Task: estimate the DFT-r2SCAN result for Zr5TiRh6 (C2/m).
Answer: stiffness coefficient c11 250 GPa, stiffness coefficient c12 152 GPa, stiffness coefficient c13 121 GPa, stiffness coefficient c22 255 GPa, stiffness coefficient c23 161 GPa and stiffness coefficient c33 234 GPa

Task: estimate the DFT-r2SCAN result for hexagonal lanthanum oxysulfide (P-3m1, #164).
Answer: valence-band hole effective mass within the ab plane 1.5 m_0 and mh* (∥ c) 3.1 m_0